{"compound": "(103) orthorhombic Ba2CuSi surface", "space_group": "Pmmn", "method": "r²SCAN", "surface formation energy [J/m2]": 0.60}
{"compound": "BaAuP", "space_group": "Cmcm", "system": "(110) surface", "method": "r2SCAN+rVV10", "surface formation energy [J/m2]": 0.67}